Simulation summary

| Formula | Space group | System | Method | Remark | Electron work function [eV] |
|---|---|---|---|---|---|
| (0001)-oriented rhombohedral Mo2Ti3 surface | R-3m, no. 166 | film thickness 4.6 Å | WC | - | 3.17 |
| (100)-oriented orthorhombic AlCu2TeSe2 surface | Cmc2_1, no. 36 | film thickness 11.8 Å | WC | - | 5.51 |
| (001)-oriented cubic Zn2V3N surface | P4_132, no. 213 | film thickness 4.9 Å | HISS | - | 3.98 |
| (110)-oriented tetragonal Ag2V3 surface | I4/mmm, no. 139 | film thickness 6.4 Å | HISS | - | 4.26 |
| MnSb2 | Pa-3 | (001) surface, 6.5 Å film | PBEsol | - | 4.55 |
| (001)-oriented tetragonal CoRh surface | I4_1/amd, no. 141 | film thickness 12.9 Å | BLYP | - | 4.29 |
| TiPd4 | I4/m | (110) surface, 8.7 Å film | vdW-DF-cx | - | 4.38 |
| (110)-oriented tetragonal Rh2TaHf3 surface | P4/mmm, no. 123 | film thickness 4.6 Å | HSE06 | - | 3.97 |
| Cr3Pd7 | C2/m | (100) surface, 13.5 Å film | r2SCAN+rVV10 | not the ground state | 4.31 |
| (110)-oriented tetragonal CuHfSc surface | I4mm, no. 107 | film thickness 8.9 Å | PBEsol | - | 3.48 |
| (100)-oriented tetragonal Al5Ni2Nb surface | I4/mmm, no. 139 | film thickness 7.9 Å | r²SCAN | - | 4.43 |
| (100)-oriented monoclinic Zn3Ni2Hf2 surface | C2/m, no. 12 | film thickness 8.2 Å | TASK | - | 3.37 |
| (110)-oriented tetragonal Al5Ni2RhRu2 surface | P4mm, no. 99 | film thickness 8.4 Å | TM | - | 4.82 |
| AgHf | - | film, in (001) orientation,, thickness t ≈ 13 Å | HSE06 | - | 4.36 |
| SrGe | - | film, in (001) orientation,, thickness ~10 Å, Ca replacing the outermost Sr atoms | r²SCAN | doubtful | 3.48 |
| (010)-oriented monoclinic ordered InP0.5Sb0.5 surface | P2_1/m, no. 11 | film thickness 5.5 Å | BEEF-vdW | doubtful | 4.77 |
| Y6In5Ga | Cmmm | (100) surface, 7.8 Å film | PBEsol | - | 3.78 |
| (110)-oriented cubic AlCuAuMn surface | F-43m, no. 216 | film thickness 6.5 Å | r²SCAN | - | 4.60 |
| (10-11)-oriented hexagonal Co6TiSi6 surface | P6/mmm, no. 191 | film thickness 3.6 Å | r²SCAN | - | 4.71 |
| (100)-oriented tetragonal CrGeO4 surface | I4_1md, no. 109 | film thickness 9.3 Å | r²SCAN | - | 6.21 |
| (10-10)-oriented trigonal IrRu2Sc3 surface | P-3m1, no. 164 | film thickness 3.9 Å | HSEsol | - | 2.69 |
| (100)-oriented tetragonal PtCs3O4 surface | I4/mmm, no. 139 | film thickness 13.5 Å | SOGGA | - | 4.01 |
| TiTaWAl | - | (110) film, about 12 Å thick | PBEsol | - | 4.87 |
| (100)-oriented tetragonal GaInZn2Sr surface | I4mm, no. 107 | film thickness 6.6 Å | HSE06 | - | 3.58 |
| (100)-oriented tetragonal Ga5HfMg2 surface | I4/mmm, no. 139 | film thickness 8.0 Å | PBEsol | - | 4.10 |
| MgV5Ru6 | - | (001) film, about 13 Å thick ({110} on the underlying cubic axes), with Os for the outermost Ru | PBEsol | - | 5.05 |
| (001)-oriented tetragonal GaBa4 surface | I4/m, no. 87 | film thickness 12.5 Å | r²SCAN | - | 2.41 |
| (101)-oriented tetragonal Cu3YSr2O6 surface | P4/mmm, no. 123 | film thickness 3.6 Å | r2SCAN+D3(BJ)-ATM | - | 4.30 |
| (001)-oriented tetragonal Pd4CaP2 surface | P4_2/mnm, no. 136 | film thickness 9.2 Å | PBEsol | - | 4.26 |
| (100)-oriented tetragonal AgLaO surface | P4/nmm, no. 129 | film thickness 12.0 Å | PBEsol | doubtful | 2.32 |
| (10-10)-oriented hexagonal Cr2Mo surface | P6_3/mmc, no. 194 | film thickness 12.4 Å | HSE06 | - | 4.54 |
| Sc2AsS | R-3m | (11-20) surface, 13.1 Å film | optB86b-vdW | - | 3.67 |